orthorhombic Sc₂Pt in Pnma | the bands' velocities (r2SCAN, with PBEsol's spin-orbit correction) | plasma energy in r2SCAN 1.80 eV